{"formula": "NiAuCu₂Zn₄", "sg": "R3̄m, rhombohedral", "case": "Au_Ni⁰, supercell size: 32 atoms", "xc": "r²SCAN+rVV10", "D(E) averaged from about 0.4 eV below to about 0.4 eV above EF [states/eV per atom]": 0.263}
{"formula": "kotulskite (PdTe)", "sg": "P6₃/mmc, hexagonal", "case": "Ge_Te, on 1 of 16 sublattice sites", "xc": "r2SCAN", "D(E) averaged from about 0.4 eV below to about 0.4 eV above EF [states/eV per atom]": 0.504}
{"formula": "Sn₂GeSi₁₁", "sg": "P1, triclinic", "case": "As_Sn (next to 2 Si and 2 Sn), on 1 of 4 sublattice sites", "xc": "r2SCAN", "D(E) averaged from about 0.4 eV below to about 0.4 eV above EF [states/eV per atom]": 0.180}
{"formula": "Ni15Sn4Sb", "sg": "P4/mmm", "xc": "LDA", "remark": "doubtful: the average over energy may be far from the value at the Fermi level itself, and can even change the other way", "D(E) averaged from about 0.4 eV below to about 0.4 eV above EF [states/eV per atom]": 0.645}
{"formula": "PtSbAs", "sg": "P2₁/c, monoclinic", "xc": "LDA", "D(E) averaged from about 0.4 eV below to about 0.4 eV above EF [states/eV per atom]": 0.227}
{"formula": "LaPdIn₄", "sg": "P2₁/m, monoclinic", "case": "Ga_In (6-fold site), on 1 of 16 sublattice sites", "xc": "HSE06", "D(E) averaged from about 0.4 eV below to about 0.4 eV above EF [states/eV per atom]": 0.299}
{"formula": "ScRhCuAl", "sg": "F4̄3m, cubic", "case": "Ni_Rh, on 1 of 8 sublattice sites", "xc": "AM05", "D(E) averaged from about 0.4 eV below to about 0.4 eV above EF [states/eV per atom]": 0.553}
{"formula": "Sc4RhNi2Zn", "sg": "R-3m", "case": "In substituting for Zn, 1 in 4", "xc": "HSE06", "D(E) averaged from about 0.4 eV below to about 0.4 eV above EF [states/eV per atom]": 0.471}
{"formula": "NbMoS₂Se₂", "sg": "Pm, monoclinic", "case": "V_S⁰ (site 1 of 4), supercell size: 24 atoms", "xc": "HSE06", "D(E) averaged from about 0.4 eV below to about 0.4 eV above EF [states/eV per atom]": 0.309}
{"formula": "NbMo₅Pt₂", "sg": "P4̄m2, tetragonal", "case": "Zn_Pt, on 1 of 8 sublattice sites", "xc": "r2SCAN", "D(E) averaged from about 0.4 eV below to about 0.4 eV above EF [states/eV per atom]": 0.946}
{"formula": "Co₃Zn", "sg": "P4/mmm, tetragonal", "case": "Co_Zn⁰, supercell size: 32 atoms", "xc": "r2SCAN", "D(E) averaged from about 0.4 eV below to about 0.4 eV above EF [states/eV per atom]": 0.628, "spin polarization P close to the Fermi level [%]": -58.20, "total spin moment per cell [μB]": 44.31, "largest on-site spin moment [μB]": 1.947}
{"formula": "Hf₆ZrN₇", "sg": "C2/m, monoclinic", "case": "C_N (site 3 of 4), on 1 of 21 sublattice sites", "xc": "OFR2", "D(E) averaged from about 0.4 eV below to about 0.4 eV above EF [states/eV per atom]": 0.300}
{"formula": "Nb₄AlC₃ MAX phase", "case": "Si_C (site 1 of 2), 16.7% Si substitution", "xc": "PBEsol", "D(E) averaged from about 0.4 eV below to about 0.4 eV above EF [states/eV per atom]": 0.468}
{"formula": "Ti3InO", "sg": "Cmcm", "xc": "SG4", "D(E) averaged from about 0.4 eV below to about 0.4 eV above EF [states/eV per atom]": 0.668}
{"formula": "Ni₅Ga₃", "sg": "Cmmm, orthorhombic", "xc": "PBEsol", "D(E) averaged from about 0.4 eV below to about 0.4 eV above EF [states/eV per atom]": 0.466}
{"formula": "MoZn₃", "sg": "Pm3̄m, cubic", "case": "Mo_Zn⁰, supercell size: 32 atoms", "xc": "HSE06", "D(E) averaged from about 0.4 eV below to about 0.4 eV above EF [states/eV per atom]": 0.182}
{"formula": "V₃GaN", "sg": "Cmcm, orthorhombic", "case": "Vac_V⁰ (site 2 of 2), supercell size: 30 atoms", "xc": "r²SCAN+SOC", "D(E) averaged from about 0.4 eV below to about 0.4 eV above EF [states/eV per atom]": 0.681}
{"formula": "Pd₁₂AuBi₃", "sg": "P4/mmm, tetragonal", "case": "Zn_Pd (site 2 of 5), on 1 of 24 sublattice sites", "xc": "BEEF-vdW", "D(E) averaged from about 0.4 eV below to about 0.4 eV above EF [states/eV per atom]": 0.600}
{"formula": "HfSe3", "sg": "P21/m", "case": "Zr substituting for Hf, 1 in 8", "xc": "rVV10", "D(E) averaged from about 0.4 eV below to about 0.4 eV above EF [states/eV per atom]": 0.137}
{"formula": "WCrMn4", "sg": "F-43m", "case": "Mo substituting for W, 1 in 4", "xc": "r2SCAN", "D(E) averaged from about 0.4 eV below to about 0.4 eV above EF [states/eV per atom]": 1.293}
{"formula": "VCrFeGa", "sg": "F4̄3m, cubic", "xc": "TM", "remark": "doubtful", "D(E) averaged from about 0.4 eV below to about 0.4 eV above EF [states/eV per atom]": 0.646, "spin polarization P close to the Fermi level [%]": -83.60, "largest on-site spin moment [μB]": 1.931}
{"formula": "MoP", "sg": "P3m1, trigonal", "case": "Fe_Mo, on 1 of 18 sublattice sites", "xc": "HSE06", "D(E) averaged from about 0.4 eV below to about 0.4 eV above EF [states/eV per atom]": 0.299, "spin polarization P close to the Fermi level [%]": -2.96, "total spin moment per cell [μB]": 2, "largest on-site spin moment [μB]": 2.899}
{"formula": "Ti5Nb2Au", "sg": "I4/mmm", "case": "neutral Ti vacancy (next to 2 Au, 4 Nb and 2 Ti), 32-atom cell", "xc": "r2SCAN", "D(E) averaged from about 0.4 eV below to about 0.4 eV above EF [states/eV per atom]": 1.286}
{"formula": "CaNi₄O₈", "sg": "R3̄m, rhombohedral", "xc": "BEEF-vdW", "D(E) averaged from about 0.4 eV below to about 0.4 eV above EF [states/eV per atom]": 0.586, "spin polarization P close to the Fermi level [%]": 34.22, "largest on-site spin moment [μB]": 1.270}
{"formula": "CaPtAuAl₂", "sg": "P4/nmm, tetragonal", "case": "V_Al⁰ (5-fold site), supercell size: 30 atoms", "xc": "r2SCAN", "D(E) averaged from about 0.4 eV below to about 0.4 eV above EF [states/eV per atom]": 0.462}
{"formula": "Y₂Au₃Al₄Sn", "sg": "C222, orthorhombic", "xc": "r2SCAN", "D(E) averaged from about 0.4 eV below to about 0.4 eV above EF [states/eV per atom]": 0.288}
{"formula": "Zr₂PbO₂", "sg": "I4/mmm, tetragonal", "case": "Zr_Pb⁰, supercell size: 25 atoms", "xc": "r²SCAN+rVV10", "remark": "doubtful: the average over energy may be far from the value at the Fermi level itself, and can even change the other way", "D(E) averaged from about 0.4 eV below to about 0.4 eV above EF [states/eV per atom]": 0.449}
{"formula": "ordered Hf₀.₇₅Zr₀.₂₅Se₀.₇₅Te₁.₂₅", "sg": "P3m1, trigonal", "case": "I_Te (site 1 of 5), on 1 of 20 sublattice sites", "xc": "optB88-vdW", "D(E) averaged from about 0.4 eV below to about 0.4 eV above EF [states/eV per atom]": 0.266}
{"formula": "Zr₂RhNiCu₂In₂", "sg": "P4̄m2, tetragonal", "case": "In_Ni⁰, supercell size: 32 atoms", "xc": "r²SCAN+rVV10", "D(E) averaged from about 0.4 eV below to about 0.4 eV above EF [states/eV per atom]": 0.447}
{"formula": "Y₈GaTe₄S₃", "sg": "R3̄m, rhombohedral", "case": "V_Y⁰ (3-fold site), supercell size: 32 atoms", "xc": "vdW-DF", "D(E) averaged from about 0.4 eV below to about 0.4 eV above EF [states/eV per atom]": 0.383}
{"formula": "TiNb₂Si₂", "sg": "P4/mbm, tetragonal", "xc": "r2SCAN", "D(E) averaged from about 0.4 eV below to about 0.4 eV above EF [states/eV per atom]": 0.331}
{"formula": "Sr₆RhPt", "sg": "P3̄1c, trigonal", "case": "Al_Pt, on 1 of 4 sublattice sites", "xc": "HLE17", "D(E) averaged from about 0.4 eV below to about 0.4 eV above EF [states/eV per atom]": 0.716}